r2SCAN meta-GGA gives a niobium substitutional on aluminum in YAl₃N₄ (Cm) (an ordered alloy, on the 2a site with 4 N neighbours at a mean 1.95 Å) (remark: the spin is unsure) a number of unpaired electrons in the +2 charge state of 0.0, a number of unpaired electrons in the +1 charge state of 1, a number of unpaired electrons in the 0 charge state of 2, a local magnetic moment on the Nb atom in charge state +1, within its PAW sphere of 0.59 Bohr magnetons and a local magnetic moment on the Nb atom in charge state 0, within its PAW sphere of 1.14 Bohr magnetons. PBE0-D3(BJ) on r2SCAN+rVV10 geometries predicts that the reaction Si-N + CH3OH → Si-OCH3 + H-N of one molecule with one Si-N bond in amorphous SiOCN with 11% H (modelled as Si40O40N18C10H14) (at one 1.75 Å bond picked for a low product, with the attacked Si bonded to 2 O and 2 N, and the leaving N to 3 Si at angles of 125° and 126° to the bond) (remark: barely checked against measurements; the glass is a bond-switching model; probably about 0.2 eV too low, to judge by coupled cluster on molecules) has an ETS (vs. free gas + empty glass) of 0.86 eV and an activation barrier ΔE‡ referenced to the molecule's most stable precursor state at the bond of 1.63 eV. DFT-LDA predicts that the 16-formula-unit anatase TiO₂ cell containing 1 substitutional B_Ti and 1 interstitial H_i (lowest arrangement found, stress-free, space group P1, the ideal anatase cell's axes a ≤ b, single domain at 0 K and fixed strain) (remark: the same calculation in r2SCAN+rVV10 missed its lab check) has an effective k value along a over ±1 MV/cm of 48.7, an electric-field-induced polarisation in the a direction at 1 MV/cm of 4.23 μC/cm2 and an ESD at 1 MV/cm along a of 2.11 J/cm³. PBEsol on r2SCAN geometries gives one impact of a neutral 75 eV Ar atom on Si(100)-(2×1), with one Br on each dimer atom (incident along the normal, aimed at a point 0.1 Å from the highest atom, which is Br, on a line that passes 0.10 Å from Br 2.1 Å above the top and 0.70 Å from Si at the top, slab at 0 K, at the moment of the greatest force on the projectile) (remark: not checked against measurements; one trajectory, not a mean) a potential energy with respect to the substrate at rest and the projectile at infinite separation of 50.78 eV. ωB97M-V//ωB97X-D3(BJ) gives non-attaching electron-impact ion-pair formation NbF₅(py) → NbF₅⁻ + pyridine⁺ in the gas phase (py: pyridine) (remark: not checked against measurements) a thermochemical threshold Eth(0 K) of 8.48 eV. RPBE on r2SCAN geometries gives osmium diffusion by exchange with a vacancy in IrO₂ (P4₂/mnm) (on Ir's site, paired with a vacancy of Ir) (remark: not checked against measurements; activation energies built on it missed their lab check) an Em (3D) of 4.52 eV and an energy of the highest solute–vacancy exchange transition state above the lowest-energy solute–vacancy pair of 4.52 eV. optB88-vdW//rev-vdW-DF2 predicts that the conversion of adsorbed Ir(acac)3 into adsorbed Ir(acac)2 plus adsorbed acac on Ir(111) covered beforehand with 3.1 C₂H₅ per nm² (1.61 nm² cell, acac: acetylacetonate) (remark: the same calculation in rev-vdW-DF2 missed its lab check on clean surfaces' barriers; any barrier to entering the layer is left out; DFT didn't follow the whole path) has an apparent activation barrier, referenced to the gas-phase reactant of 0.00 eV. r2SCAN+rVV10//rev-vdW-DF2 predicts that the reaction AlH(N(CH3)2)2* → AlH(N(CH3)2)* + N(CH3)2* on Al/Cu-terminated θ-CuAl2(101) (remark: this method puts whole depositions too far uphill) has an energy change of the surface reaction, each species adsorbed on its own of 0.02 eV. HSE06 hybrid DFT gives an aluminum substitutional on germanium neighboring a gallium substitutional on germanium in rutile GeO₂ (P4₂/mnm) (in its lowest form at each charge) (remark: the pair may not be bound; the supercell may bias an open shell's anisotropy; not checked against measurements) a CTL (-1/-2) referenced to the valence band edge, cell volume changed hydrostatically by -1.5% of 0.868 eV, a CTL (-1/-2) referenced to the valence band edge, cell volume changed hydrostatically by +1.5% of 0.833 eV, a CTL (-1/-2) referenced to the valence band edge, -2% in-plane biaxial strain on (001) of 0.905 eV, a CTL (-1/-2) referenced to the valence band edge, +2% in-plane biaxial strain on (001) of 0.799 eV, an ε(-1/-2) − E_VBM under [100] uniaxial stress at -1% strain of 0.865 eV and an ε(-1/-2) − E_VBM under [100] uniaxial stress at +1% strain of 0.849 eV. ωB97M-V/SMD//B3LYP-D4 gives the wet-chemical oxidation by H₂O₂ with added F⁻ of the Si-C bond of Si(OH)F₂-CH₂SiH₃, a molecular cluster representing SiC or SiCO, in water (3 further explicit waters, etchant at 1 mol/L, its parts already together, multistep oxidation) (remark: this method missed its lab check; probably too high, as this functional overestimates saddles with a long O-O bond) an electronic energy of the third transition state relative to the separated reactants (C-O forms, Si-C breaks, O-O breaks and H transfer) of 61.0 kJ/mol. r2SCAN meta-GGA predicts that ZrN (Fm-3m) (in hydrostatic tension) (remark: past the first instability in r2SCAN) has a Zr-N bond length (most elongated bond) at an average linear strain of 20% of 2.752 Å. rev-vdW-DF2 gives the reaction Al(N(CH3)2)3* + CuI* → Al(N(CH3)2)3I* + Cu* on Al/Cu-terminated η2-CuAl(001) (axes b < c < a) (remark: this method missed its lab check; the barrier may be too low, as DFT didn't follow the whole path) an E_act vs. separately adsorbed reactants of 1.20 eV. HISS gives a nitrogen substitutional on carbon neighboring a silicon vacancy in 4H-SiC (P6₃mc) (on the hexagonal site of C and the quasi-cubic site of Si, net spin 2 μB at charge -1 and 1 μB at charge -2) (remark: such barriers missed their lab check, and real ones can be far lower) a Marcus barrier height for electron trapping at the defect with charge -1 of 0.23 eV. r2SCAN on HSE06 geometries predicts that a magnesium substitutional on zinc neighboring a tungsten substitutional on indium in InGaZnO₄ (P2/m) (Ga and Zn ordered in rows, charge +2, spin 1/2, on the In site with 6 O at a mean 2.19 Å, about C1 symmetry, nucleus: Mg with 5 O at 1.95 to 2.18 Å, part of the defect, 3.6 Å from the atom with the most spin) (remark: sensitive to the k-mesh) has a CQ(²⁵Mg) of 6.16 MHz and a net spin within the atom's Voronoi cell of 0.000 electrons. r2SCAN+rVV10 on rev-vdW-DF2 geometries gives an ordered monolayer of the phosphonic acid C12H27O3P (R-PO(OH)2 → RPO3H* + ½ H2, R = dodecyl) on clean Ru(10-10) (3.49 molecules per nm², 2 per cell) (remark: not checked against measurements) an energy of reaction per attached molecule starting from the unfunctionalised substrate and the gas (negative if downhill) of -3.47 eV and a work function of the bare surface of 4.83 eV. r2SCAN meta-GGA predicts that Mg_Si at the (112)[1-10] symmetric tilt grain boundary in C11b WSi₂ (substituting for Si 2.8 Å from the boundary plane, one solute atom per 0.82 nm²) (remark: not checked against measurements) has an E_seg vs. substitutional solute in bulk WSi₂ (E_seg < 0: segregation favored) of -0.30 eV. RPBE on r2SCAN geometries gives an Ga atom dissolved interstitially in amorphous Ta₅₀N₃₂O₁₈ (relaxed from the largest voids, mean over sites) (remark: not checked against measurements; a learned potential made the glass) a solution energy referenced to bulk Ga of 1.09 eV. HSE06 hybrid DFT gives a Ge atom (bonded to 3 Ge at 2.55 to 2.64 Å; 0.0 Å from the defect's centre; 0.3 Å into the amorphous GeO2 from the interface) at a Ge dangling bond (backed by three Ge) (charge -1; 0.3 Å into the amorphous GeO2 from the interface) in a stack of Ge(001) with an overlayer of GeO₂ (model 2) (remark: one small model of the interface) a Ge IAO charge (ground state) of -0.08 e. B3LYP-D4/C-PCM predicts that TS2 for Si–N bond cleavage of Si(NH₂)(OH)₂–NH₂ by HF/HCl in water, a cluster model of Si₃N₄ (3 further explicit waters, etchant at 1 mol/L, its parts already together, associative path; at this point: 2 H transfers) has a Si-N bond distance (bond to the leaving group) of 1.969 Å and an imaginary frequency (absolute value) of 586 cm⁻¹. r2SCAN meta-GGA gives an In atom (with a share of the trapped electrons; neighbours O at 2.15, 2.18, 2.23, 2.53 and 2.65 Å; nearest metal Zn at 3.13 Å; 1.75 Å from the defect) at an O vacancy (charge 0; the missing O was bonded to 2 In and 2 Zn; nearest metals In at 1.6 Å, In at 1.8 Å, Zn at 2.3 Å, Zn at 2.5 Å and Zn at 3.2 Å) in amorphous InGaZnO_x (In/Ga/Zn molar ratio 3/1/1) (remark: a learned potential made the glass; includes a lasting rearrangement of the glass) a defect-induced increase in the s-electron population of the atom's sphere of 0.10. ωB97M-V//r2SCAN+rVV10 predicts that the etch reaction GaF3(s) + Htfac(g) → GaF2(tfac)(g) + HF(g) (tfac = trifluoroacetylacetonate) of bulk crystalline GaF₃ (R-3c) (remark: only r2SCAN+rVV10 has a lab check's verdict) has a net reaction energy per atom removed of 1.80 eV. LAK on r2SCAN geometries gives an In atom (bonded to 5 O; 2.32 Å from the defect) at an O vacancy with one H 4.3 Å away (charge -1; as H on metal; the missing O was bonded to 2 In and 1 Ga; the metals nearest to the vacant site are In at 1.8 Å, In at 2.0 Å, In at 2.2 Å, In at 2.3 Å and In at 3.8 Å) in non-crystalline In-Ga oxide of metal composition In:Ga = 2:1 (remark: such values missed their lab check, which had only other elements; a learned potential made the glass; it may ionize in a larger cell; metals trap two of the electrons, and in HSE06 such forms are almost never as stable as charge +1) a ¹¹⁵In quadrupolar coupling constant C_Q of 193 MHz. r2SCAN+rVV10 predicts that a single Ru adatom at a close-packed step of Ni(100) (remark: this method missed its lab check on barriers; the adatom is metastable, as it's lower once it enters or rearranges the surface) has a terrace hopping barrier, upper terrace of 0.852 eV, an energy barrier for hops parallel to the step, at its lower edge of 0.489 eV, an interlayer hopping barrier Ea, upper step edge → lower terrace of 1.449 eV, an Ehrlich–Schwoebel barrier for hopping (step-descent saddle energy minus terrace saddle energy) of 0.805 eV, a push-out barrier for step descent, from the upper edge of 0.737 eV and an EES (exchange), descent saddle relative to terrace saddle of 0.093 eV. r2SCAN meta-GGA predicts that Zn-W co-doped h-BN-like GaN (6.25% Zn, 2.08% W of cation sites), constrained to be planar (stress-free, one quasi-random Ga44Zn3WN48 cell) (remark: not checked against measurements) has an a-axis lattice parameter of 3.309 Å and a lattice parameter c of 4.760 Å.